Computed values

With DFT (r2SCAN), we obtain for Hf6CrBi2 [P-62m] a mean Bader charge (Hf) of 0.84 e, a mean Bader charge (Cr) of -1.68 e and a mean Bader charge (Bi) of -1.68 e.
Calculations on RhCu4Zn [C2/m] with DFT (r2SCAN) yield a mean Bader charge (Rh) of -0.47 e, a mean Bader charge (Cu) of 0.04 e and a mean Bader charge (Zn) of 0.32 e.
Calculations on Ca2MgPd3Ga4 [P-4m2] with DFT (r2SCAN) yield a mean Bader charge (Ca) of 1.41 e, a mean Bader charge (Mg) of 1.50 e, a mean Bader charge (Pd) of -1.18 e and a mean Bader charge (Ga) of -0.20 e.
Calculations on Ba8As5Se [I-4] with r2SCAN+rVV10 yield a mean Bader charge (Ba) of 1.28 e, a mean Bader charge (As) of -1.76 e and a mean Bader charge (Se) of -1.45 e.
Calculations on LaYGa4 [I-4m2] with DFT (r2SCAN) yield a mean Bader charge (La) of 1.43 e, a mean Bader charge (Y) of 1.66 e and a mean Bader charge (Ga) of -0.77 e.
With r2SCAN+rVV10, we obtain for KC6O3NH2Cl2 [P-1] a mean Bader charge (K) of 0.89 e, a mean Bader charge (C) of 0.25 e, a mean Bader charge (O) of -0.79 e, a mean Bader charge (N) of 0.24 e, a mean Bader charge (H) of 0.12 e and a mean Bader charge (Cl) of -0.24 e.
Calculations on LaLuS3 [Cmcm] with DFT (r2SCAN) yield a mean Bader charge (La) of 1.94 e, a mean Bader charge (Lu) of 1.99 e and a mean Bader charge (S) of -1.31 e.
With DFT (r2SCAN), we obtain for MgCo4Sn6 [I-42m] a mean Bader charge (Mg) of 1.57 e, a mean Bader charge (Co) of -0.56 e and a mean Bader charge (Sn) of 0.11 e.
Calculations on Nb2Al3 [Fdd2] with DFT (r2SCAN) yield a mean Bader charge (Nb) of 0.20 e and a mean Bader charge (Al) of -0.14 e.
With DFT (r2SCAN), we obtain for Ca4TlPbN2 [Amm2] a mean Bader charge (Ca) of 1.38 e, a mean Bader charge (Tl) of -0.68 e, a mean Bader charge (Pb) of -0.83 e and a mean Bader charge (N) of -2.00 e.
With DFT (r2SCAN), we obtain for Y3Pt4Ga2 [C2/m] a mean Bader charge (Y) of 1.81 e, a mean Bader charge (Pt) of -1.49 e and a mean Bader charge (Ga) of 0.26 e.
Calculations on AuInSn [Pnma] with DFT (r2SCAN) yield a mean Bader charge (Au) of -1.05 e, a mean Bader charge (In) of 0.56 e and a mean Bader charge (Sn) of 0.48 e.
Calculations on La2YNi2 [Cmmm] with DFT (r2SCAN) yield a mean Bader charge (La) of 0.99 e, a mean Bader charge (Y) of 0.35 e and a mean Bader charge (Ni) of -1.17 e.
Calculations on RbNb3O6(TeO3)2 [Pbcm] with DFT (r2SCAN) yield a mean Bader charge (Rb) of 0.89 e, a mean Bader charge (Nb) of 2.89 e, a mean Bader charge (Te) of 2.43 e and a mean Bader charge (O) of -1.20 e.
Calculations on Mg3Pd2Ga4 [C2/m] with DFT (r2SCAN) yield a mean Bader charge (Mg) of 1.57 e, a mean Bader charge (Pd) of -1.52 e and a mean Bader charge (Ga) of -0.42 e.
With DFT (r2SCAN), we obtain for CoPt15Zn4 [P4/mmm] a mean Bader charge (Co) of 0.80 e, a mean Bader charge (Pt) of -0.27 e and a mean Bader charge (Zn) of 0.81 e.
Calculations on La4RhPt [P21/m] with DFT (r2SCAN) yield a mean Bader charge (La) of 1.00 e, a mean Bader charge (Rh) of -1.93 e and a mean Bader charge (Pt) of -2.06 e.
With DFT (r2SCAN), we obtain for NiGe14Si17 [Pm] a mean Bader charge (Ni) of -0.51 e, a mean Bader charge (Ge) of -0.19 e and a mean Bader charge (Si) of 0.19 e.
Calculations on Cs2TlLaBr6 [P21/c] with r2SCAN+rVV10 yield a mean Bader charge (Cs) of 0.86 e, a mean Bader charge (Tl) of 0.69 e, a mean Bader charge (La) of 2.00 e and a mean Bader charge (Br) of -0.73 e.
With DFT (r2SCAN), we obtain for La2CuAgAs2O2 [P-4m2] a mean Bader charge (La) of 2.01 e, a mean Bader charge (Cu) of 0.22 e, a mean Bader charge (Ag) of -0.02 e, a mean Bader charge (As) of -0.76 e and a mean Bader charge (O) of -1.35 e.
With DFT (r2SCAN), we obtain for Cs2Ca(SeO3)2 [R-3m] a mean Bader charge (Cs) of 0.87 e, a mean Bader charge (Ca) of 1.64 e, a mean Bader charge (Se) of 1.96 e and a mean Bader charge (O) of -1.22 e.
With DFT (r2SCAN), we obtain for HfTiV2Ge2 [I4mm] a mean Bader charge (Hf) of 1.38 e, a mean Bader charge (Ti) of 1.26 e, a mean Bader charge (V) of 0.48 e and a mean Bader charge (Ge) of -1.79 e.
Calculations on Ag12Zn2Ga5 [C2/m] with DFT (r2SCAN) yield a mean Bader charge (Ag) of -0.16 e, a mean Bader charge (Zn) of 0.34 e and a mean Bader charge (Ga) of 0.24 e.
With DFT (r2SCAN), we obtain for Zr2CoPdCu2In2 [P-4m2] a mean Bader charge (Zr) of 1.50 e, a mean Bader charge (Co) of -0.71 e, a mean Bader charge (Pd) of -1.14 e, a mean Bader charge (Cu) of -0.58 e and a mean Bader charge (In) of 0.01 e.